Simulation summary

orthorhombic TiCsF5 in Pnma, orthorhombic | r2SCAN meta-GGA | net magnetization: 0.00 μ_B/atom